Simulation summary

Calculations on orthorhombic La$_3$MnO$_6$ [Cmc2$_1$, No. 36] with HSE06 yield a computed band-gap energy of 2.2 eV.